Calculated properties

| Compound | System | Functional | Remark | Result |
|---|---|---|---|---|
| Ga-Zn-O in the amorphous phase (Ga:Zn at. ratio 5:1) | Ga atom (bonded to 4 O at 1.79 to 1.89 Å) (the higher in coupling of 2 such), quenched sample no. 3, free of defects | r2SCAN with semicore states | such values missed their lab check; a learned potential made the glass | C_Q(⁷¹Ga) -22.3 MHz |
| In-Ga-O in the amorphous phase (In:Ga at. ratio 1:5) | Ga atom (bonded to 4 O at 1.80 to 1.87 Å), quenched sample no. 3, free of defects | r2SCAN with semicore states | such values missed their lab check; a learned potential made the glass | C_Q(⁷¹Ga) -25.2 MHz |
| In-Ga-O in the amorphous phase (In:Ga at. ratio 1:2) | Ga atom (bonded to 5 O; 2.49 Å from the defect) at interstitial H (charge +1; as a hydroxyl; nearest metals Ga at 2.5 Å, In at 2.6 Å, Ga at 2.6 Å, In at 2.7 Å and In at 2.9 Å) | r2SCAN meta-GGA | such values missed their lab check; a learned potential made the glass | C_Q(⁷¹Ga) -13.7 MHz; quadrupole asymmetry parameter η 0.64 |
| Ga-Zn-O in the amorphous phase (Ga:Zn at. ratio 2:1) | Ga atom (bonded to 5 O; to 4 O without the defect; 3.95 Å from the defect) at an O vacancy (charge +2; the missing O was bonded to 2 Ga and 2 Zn; nearest metals Ga at 2.1 Å, Ga at 2.3 Å, Zn at 2.4 Å, Zn at 2.7 Å and Ga at 3.6 Å) | LAK on r2SCAN geometries | such values missed their lab check; a learned potential made the glass; the sign means little, as η is near 1 | C_Q(⁷¹Ga) 14.0 MHz |
| a-Ga2O3 | Ga atom (bonded to 4 O at 1.82 to 1.94 Å), quenched sample no. 7, free of defects | LAK on r2SCAN geometries | such values missed their lab check; a learned potential made the glass | C_Q(⁷¹Ga) 15.6 MHz |
| In-Ga-Zn oxide (amorphous, 2:3:1 metal atomic ratio) | Ga atom (bonded to 4 O; 3.26 Å from the defect) at an O vacancy (charge +2; the missing O was bonded to 1 In and 2 Ga; nearest metals In at 1.9 Å, Ga at 2.5 Å, Ga at 2.6 Å, Ga at 3.0 Å and Ga at 3.3 Å) | HSE06 on r2SCAN geometries | such values missed their lab check; a learned potential made the glass | C_Q(⁷¹Ga) 14.3 MHz |
| In-Ga-Zn oxide (amorphous, 1:4:1 metal atomic ratio) | Ga atom (bonded to 4 O; 3.03 Å from the defect) at an O vacancy holding two H (charge 0; as two H on metals; the missing O was bonded to 3 Ga; nearest metals Ga at 2.1 Å, Ga at 2.3 Å, Ga at 2.9 Å, Zn at 3.0 Å and Ga at 3.2 Å) | LAK on r2SCAN geometries | such values missed their lab check; a learned potential made the glass; includes a lasting rearrangement of the glass | C_Q(⁷¹Ga) -17.6 MHz |